Crystal  Space group  Functional  Remark  Net magnetic moment [μB per atom]
tetragonal HgLi2SiSe4  I-42m  r2SCAN  -  0.00
InTi8Nb8Sb7O48  P1  r2SCANh  -  0.00
Sr9Pb3O2  P-3m1  r2SCAN  -  0.00
TaRuPd2  P4/mmm  r2SCAN  -  0.00
orthorhombic Cd3SrO4  Cmmm  HSE06  -  0.00
Heusler InAu2Ce  -  PBEsol  the magnetic order is undecided  0.14
tetragonal InAg2BO4  I-4  r2SCAN  -  0.00
rhombohedral TmPr3O6  R-3  r2SCAN  4f moments left out  0.00